First-principles data

Compound, Space group, Case, Method, N(E) within ~0.4 eV of E_F [states/eV per atom]
intermetallic YZrBi, I4/mmm, "Sb dopant on a Bi site, 1 out of 10", LDA, 0.971
Au3SnBi3, R-3, -, PBEsol+D3(BJ), 0.455